First-principles data

[GGA-PBEsol] FeCoMnNi (Pmmm): electronic DOS in a window of about ±0.2 eV centered on the Fermi energy = 1.402 states/eV per atom, spin polarization near E_F = 37.16 %, largest atomic spin magnetic moment = 1.635 μB
[PET-OMat-S (machine-learned potential)] MoCoNiSi6 (Imm2) (remark: without LO-TO splitting): highest Γ-point phonon frequency = 398 cm-1